compound, case, method, remark, result
oxygen vacancy (V_O) close to the interface between amorphous La₂O₃ and amorphous HfO₂, "layer: amorphous La₂O₃, distance from interface 2: 5.8 Å, bonded atoms: 4 La", r2SCAN meta-GGA, one site in one model; includes a wider rearrangement of the stack; not converged with the cell's size; a lower structure may be missing; the same calculation in HSE06 missed its lab check, "Et − Ev (+2/+1), a-La₂O₃ 2.60 eV"
"O vacancy with extra NH, near the a-La₂O₃/a-SiO₂ interface", 1.8 angstroms inside the La₂O₃ (amorphous) from interface 1, HSE06 hybrid DFT, one site in one model; a metastable level; the glass itself may hold the carrier; this method missed its lab check, "Et − Ev (0/-1), a-La₂O₃ 4.35 eV"